Simulation summary

- short-circuited metal-insulator-metal stack (metal: Pt(111), insulator: wurtzite Al0.67Sc0.33N(0001)), 8 cation planes thick, ordered alloy with zigzag chains of the rarer cation, at +2% biaxial strain, fcc Pt strained to fit the film, abrupt single-domain model: spin-polarized r2SCAN+rVV10 on geometries relaxed without spin (remark: the same calculation in HSE06 missed its lab check) electron barrier Φ_e at the interface with negative bound polarization charge 1.61 eV, electron barrier Φ_e at the interface with positive bound polarization charge 1.70 eV, Φ_p (P pointing away from the interface) 1.17 eV, Φ_p (P pointing toward the interface) 1.07 eV
- short-circuited CoSi2/o-ZrO2/CoSi2 heterostructure (polar Pca2_1 phase, Co-terminated electrodes, all layers (001)-oriented), thickness = 8 cation planes, misfit strain applied to the fluorite-type CoSi2 electrodes, abrupt interfaces and a single domain assumed, polarization w.r.t. nonpolar cubic fluorite: LDA on r2SCAN+rVV10 geometries (remark: the same calculation in HSE06 missed its lab check) electron barrier Φ_e at the interface with negative bound polarization charge 1.23 eV, electron barrier Φ_e at the interface with positive bound polarization charge 2.23 eV, Φ_p (P pointing away from the interface) 2.59 eV, Φ_p (P pointing toward the interface) 1.59 eV
- tetragonal-phase (P4mm) PbTiO3(001) with RuO2-terminated SrRuO3(001) top and bottom contacts shorted together, 17 cation planes thick, ending in PbO, cubic perovskite SrRuO3 strained to fit the film, abrupt single-domain model, with Ba in place of all the outermost cations at its top interface, polarized toward the top interface: TASK on r2SCAN+rVV10 geometries (remark: the same calculation in HSE06 missed its lab check; carriers spilled into the film in r2SCAN+rVV10, so barriers and fields reflect a pinned band edge, not the interface) electron barrier Φ_e at the interface with negative bound polarization charge 1.38 eV, electron barrier Φ_e at the interface with positive bound polarization charge -0.23 eV, Φ_p (P pointing away from the interface) 1.06 eV, Φ_p (P pointing toward the interface) 2.67 eV
- capacitor at V = 0 (film: wurtzite Al0.67Sc0.33N (0001), both electrodes: HfN (111) with N termination), 8 cation planes in the film, cation-ordered with zigzag chains of the minority species, lattice mismatch taken up by straining the rock-salt HfN, sharp-interface monodomain model: PBEsol on r2SCAN+rVV10 geometries (remark: the same calculation in HSE06 missed its lab check; an electrode reconstructed) electron barrier Φ_e at the interface with negative bound polarization charge 1.62 eV, electron barrier Φ_e at the interface with positive bound polarization charge 0.90 eV, Φ_p (P pointing away from the interface) 1.01 eV, Φ_p (P pointing toward the interface) 1.74 eV
- a shorted capacitor of tetragonal (P4mm) BaTiO3 (001) between Pd(001) electrodes, 16 cation planes thick, ending in TiO2 below and BaO above, fcc Pd strained to fit the film, abrupt single-domain model, polarized toward the top interface, reached by spontaneous reversal from the opposite polarity: spin-polarized r2SCAN+rVV10 on geometries relaxed without spin (remark: the same calculation in HSE06 missed its lab check) electron barrier Φ_e at the interface with negative bound polarization charge 0.61 eV, electron barrier Φ_e at the interface with positive bound polarization charge 0.71 eV, Φ_p (P pointing away from the interface) 1.62 eV, Φ_p (P pointing toward the interface) 1.52 eV
- a shorted capacitor of tetragonal (P4mm) PbTiO3 (001) between Pt(001) electrodes, 17 cation planes thick, ending in PbO, at -2% biaxial strain, fcc Pt strained to fit the film, abrupt single-domain model: r2SCAN+rVV10 (remark: the same calculation in HSE06 missed its lab check) electron barrier Φ_e at the interface with negative bound polarization charge 1.55 eV, electron barrier Φ_e at the interface with positive bound polarization charge 0.90 eV, Φ_p (P pointing away from the interface) 0.53 eV, Φ_p (P pointing toward the interface) 1.18 eV
- a shorted capacitor of wurtzite AlN (0001) between Rh(111) electrodes, 8 cation planes thick, fcc Rh strained to fit the film, abrupt single-domain model: r2SCAN+rVV10 (remark: the same calculation in HSE06 missed its lab check) electron barrier Φ_e at the interface with negative bound polarization charge 3.40 eV, electron barrier Φ_e at the interface with positive bound polarization charge 3.32 eV, Φ_p (P pointing away from the interface) 1.53 eV, Φ_p (P pointing toward the interface) 1.61 eV
- orthorhombic (Pca2_1) Hf0.5Zr0.5O2(001) ferroelectric capacitor with W(110) electrodes at zero bias, 8 cation planes thick, ordered alloy, bcc W strained to fit the film, abrupt single-domain model, polarization counted from cubic fluorite, with Ta in place of all the outermost cations and 1/2 O added for each outermost cation at its top interface, polarized away from the top interface: PBEsol on r2SCAN+rVV10 geometries (remark: the same calculation in HSE06 missed its lab check) electron barrier Φ_e at the interface with negative bound polarization charge 1.68 eV, electron barrier Φ_e at the interface with positive bound polarization charge 1.70 eV, Φ_p (P pointing away from the interface) 2.41 eV, Φ_p (P pointing toward the interface) 2.39 eV